First-principles data

elemental tantalum in P4₂/mnm, interstitial Ag diffusion; r²SCAN (remark: not checked against measurements; a lower path may be missing); solution energy at the highest saddle (against bulk Ag) 5.53 eV
hafnium metal in P6₃/mmc, interstitial Rh diffusion; PBEsol on r2SCAN geometries (remark: not checked against measurements); solution energy at the highest saddle (against bulk Rh) 1.36 eV